First-principles data

HSE06 on r2SCAN geometries run on a-In–Ga–Zn–O with cation ratio In:Ga:Zn = 1:3:2, Ga atom (neighbours O at 1.86, 1.86 and 1.89 Å; nearest metal Ga at 3.08 Å; 1.73 Å from the defect) with the most spin in its sphere at an O vacancy (charge +1; the missing O was bonded to 1 In, 1 Ga and 1 Zn; nearest metals Ga at 1.7 Å, Zn at 2.0 Å, In at 2.5 Å, Ga at 3.1 Å and In at 3.5 Å) (remark: not checked against measurements; a learned potential made the glass; this method's Ga and In couplings were 30 to 70% too small in two measured radicals; the isotropic part lacks core polarization; this form is never the stable one in HSE06) finished: isotropic ⁶⁹Ga hyperfine coupling = 1533 MHz, principal ⁶⁹Ga hyperfine value (smallest in size) = 1469 MHz, principal ⁶⁹Ga hyperfine value (middle in size) = 1471 MHz, principal ⁶⁹Ga hyperfine value (largest in size) = 1659 MHz
PBEsol + Landauer transport run on Co at the Σ9 (221)[1-10] symmetric tilt grain boundary in fcc Cu, substituting for Cu, 5.21 solute atoms per nm² (remark: the same calculation in r2SCAN missed its lab check on pure metals' clean boundaries; the solute hardly binds there; the solute's site lies off the boundary plane; what a magnetic solute adds depends strongly on the functional) finished: specific resistance of one spin channel alone (spin up) = 0.560 fΩ m², specific resistance of one spin channel alone (spin down) = 1.70 fΩ m²